{"formula": "Pd2AgCuIn", "sg": "R3m", "case": "Bi substituting for Ag, 1 in 7", "xc": "BEEF-vdW", "density of electronic states g(E) within roughly 0.4 eV on either side of the Fermi level [states/eV per atom]": 0.480}